Computed values

Ni(PF3)4 adsorbed on Ni/Si-terminated NiSi(111) precovered with 13.0 Si per nm², 1.54 nm² cell by RPBE//rev-vdW-DF2 (remark: the same calculation in rev-vdW-DF2 missed its lab check on clean surfaces; the search may have missed a lower arrangement of the layer) -> adsorption energy, with more negative values meaning stronger binding 0.25 eV, change in E_ads with respect to the pristine surface (positive = less strongly bound) 0.00 eV
the gas-phase dissociative ionization e⁻ + iPrNH2 → iPr⁺ + NH2 + 2 e⁻, parent molecule: isopropylamine by PBE0-D3(BJ)//ωB97X-D3(BJ) -> thermochemical threshold at 0 K 10.82 eV
hydroxyl-covered wurtzite-type ZnO(0001) bearing 5.6 bridge-bonded OH groups per square nanometer, O atom (in CH3O3S; bonded to S, and to Zn of the surface; accepting an H bond from O; one of 3 alike) of the adsorbed product of the step OH* + MeSO3H → O3SMe* + H2O, coverage = 0.92/nm2 by PBEsol ΔSCF on r2SCAN+rVV10 geometries (remark: not checked against measurements; the slab has an unscreened polarization field; the product may have lower forms) -> O 1s core-level shift vs. S-bonded O in gaseous MeSO3H -2.32 eV
surface reaction CH₃NC(CH₂)NCH₂(ads) + O(ads) → CH₃NC(CH₂)NCH(ads) + OH(ads) on Ru(10-11) by harmonic transition-state theory on rev-vdW-DF2 (remark: this method missed its lab check on barriers) -> log10 of the forward rate constant in s⁻¹ at 200 °C, per site at unit coverages -0.1, log10 of the forward rate constant in s⁻¹ at 300 °C, per site at unit coverages 2.3, log10 of the forward rate constant in s⁻¹ at 400 °C, per site at unit coverages 3.9, log10 of the reverse rate constant in s⁻¹ at 300 °C, per site at unit coverages 4.4
HI adsorbed on Si-terminated NiSi2(111) by rev-vdW-DF2 (remark: this method missed its lab check; some starts fell apart, so it may be short-lived) -> adsorption energy, with more negative values meaning stronger binding -0.28 eV
amorphous AlF3, reaction AlBr2* + F* → Al vacancy + AlFBr2(g) at a top Al atom (originally bonded to 5 F), 1.39 nm² cell by ωB97M-V//r2SCAN+rVV10 (remark: not checked against measurements; one site of one small amorphous model) -> energy change on desorption of the etch product 3.84 eV
SiN(C(CH₃)(NCH(CH₃)₂))(CH(CH₃)₂)/CoSi₂(110) (Co/Si-terminated) by rev-vdW-DF2 -> closest N(ads)–Co(surf) contact 2.03 Å, closest Si(ads)–Co(surf) contact 2.41 Å, d_min(Si_ads-Si_surf) 2.60 Å, longest C-C bond length in the adsorbate 1.53 Å, longest C-N bond length in the adsorbate 1.50 Å, adsorbate N–Si bond length 1.79 Å
H/Al₀.₂₅Ga₀.₇₅N(0001), with the reaction site excluded from the H coverage, reaction NH3(g) + CH3* → NH2* + CH4(g) (exchange with a surface group; the molecule's H atom bonds to the surface group's C atom, and the rest of the molecule stays on the surface) at a surface Ga atom, θ(H) = 3/4, H adsorbed on a neighbouring Ga atom, in-plane cell area 1.04 nm² by rev-vdW-DF2//r2SCAN+rVV10 (remark: not checked against measurements; one random arrangement of the alloy) -> E_ads before reaction (negative = bound) -1.84 eV, energy of reaction between isolated reactants and isolated products -0.73 eV, reaction energy from separated reactants to adsorbed products, before desorption -0.54 eV
methyl-terminated amorphous SiO₂ with residual OH (2.8 Si-CH₃ and 1.4 OH per nm²), a model of SiOCH, (benzene)(1,3-cyclohexadiene)ruthenium adsorbed on a full inhibitor layer of acetic acid (bound by AcOH + OH* → C2H3O2* + H2O; 0.7 per nm²), 1.45 nm² supercell by transition-state theory on r2SCAN+rVV10 (remark: not checked against measurements; one patch of a glass that a learned potential made; the slab may have a lower form; with estimated vibrations) -> decadic logarithm of the molecular desorption rate constant in s⁻¹ at 150 °C 12.0
non-crystalline In-Ga oxide of metal composition In:Ga = 3:1, In atom (neighbours O at 2.08, 2.12, 2.23, 2.26, 2.27 and 2.31 Å; nearest metal In at 3.21 Å; 5.44 Å from the defect) at an O vacancy (charge +1; the missing O was bonded to 3 In and 1 Ga; nearest metals In at 2.1 Å, In at 2.1 Å, Ga at 2.4 Å, In at 2.6 Å and In at 3.6 Å) by LAK on r2SCAN geometries (remark: not checked against measurements; a learned potential made the glass; it may ionize in a larger cell; the isotropic part lacks core polarization; this form is never the stable one in HSE06) -> Fermi contact term for ¹¹⁵In 68.8 MHz, principal ¹¹⁵In hyperfine coupling constant of least magnitude 67.3 MHz, ¹¹⁵In hyperfine coupling tensor principal component (intermediate in magnitude) 67.5 MHz, principal value of A(¹¹⁵In) with the largest magnitude 71.6 MHz
aqueous equilibrium [WO2F(OH)2(H2O)]⁻ ⇌ [WO3F(OH)]²⁻ + H2O + H⁺ by ωB97M-V/SMD//B3LYP-D4 with 12 explicit outer waters plus a DLPNO-CCSD(T) correction found without them (remark: the same calculation in ωB97M-V/SMD missed its lab check; the method's mean absolute error on like measurements is 1.9 log units) -> acid dissociation constant (pKa) at 25 °C 9.4
orthorhombic RhSi (space group Pnma, No. 62), O interstitial (Oᵢ), ground-state site, O source gas: O₂ by r2SCAN+rVV10 on rescaled r2SCAN geometries (remark: not checked against measurements) -> solution energy E_sol excluding zero-point energy 0.19 eV, energy of dissolution (r2SCAN ZPVE included) 0.22 eV
cubic RuSi (space group Pm-3m, No. 221), decohesion between adjacent (100) planes, fracture surfaces ending in Ru and Si layers respectively, originally 1.46 Å apart by r²SCAN (remark: r2SCAN probably overstates the clean faces' magnetism) -> energy per unit area to pull the two half-crystals rigidly apart by 0.15 Å 0.223 J/m², energy per unit area to pull the two half-crystals rigidly apart by 0.3 Å 0.737 J/m², energy per unit area to pull the two half-crystals rigidly apart by 0.45 Å 1.350 J/m², energy per unit area to pull the two half-crystals rigidly apart by 0.49 Å 1.525 J/m², energy per unit area to pull the two half-crystals rigidly apart by 0.6 Å 1.989 J/m², energy per unit area to pull the two half-crystals rigidly apart by 0.8 Å 2.785 J/m²
non-crystalline In-Ga oxide of metal composition In:Ga = 2:1, Ga atom (with a share of the trapped electrons; neighbours O at 1.86, 1.91 and 1.96 Å; nearest metal In at 3.05 Å; 1.78 Å from the defect) at an O vacancy (charge 0; the missing O was bonded to 1 In and 2 Ga; nearest metals In at 1.7 Å, Ga at 1.8 Å, Ga at 2.5 Å, Ga at 3.3 Å and In at 3.4 Å) by r²SCAN (remark: such values missed their lab check; a learned potential made the glass; includes a lasting rearrangement of the glass) -> ⁷¹Ga QCC (C_Q) -12.8 MHz, electric field gradient asymmetry parameter 0.59
clean molybdenum (110) surface, reaction Al(iBu)3 → Al(iBu)2* + iBu* (Al(iBu)3 = triisobutylaluminium), in-plane cell area 1.54 nm², pressure of the gas 10 Pa by transition-state theory on optB88-vdW//r2SCAN+rVV10 (remark: r2SCAN+rVV10 missed its lab check on sticking probabilities) -> Arrhenius activation energy Ea with the adsorbed state as initial state, T = 250 °C 0.04 eV, log10 of the forward rate constant from the adsorbed state (s⁻¹) at 250 °C 12.8, base-10 logarithm of the reverse rate coefficient in s⁻¹ at 250 °C 6.2, log10 of the reactive sticking probability at 250 °C 0.0
cubic Rh (space group Fm-3m, No. 225) by RPBE + transition-state theory with r2SCAN vibrations (remark: the same calculation in r2SCAN missed its lab check on diffusion in compounds, but not in pure metals) -> local Arrhenius slope at 300 °C, as an activation energy, of the net-transport (not tracer) diffusivity of Rh 3.43 eV, base-10 logarithm of the net-transport diffusion coefficient of rhodium, as distinct from its tracer value, in cm²/s at 100 °C -46.1, base-10 logarithm of the net-transport diffusion coefficient of rhodium, as distinct from its tracer value, in cm²/s at 300 °C -29.9, base-10 logarithm of the net-transport diffusion coefficient of rhodium, as distinct from its tracer value, in cm²/s at 400 °C -25.4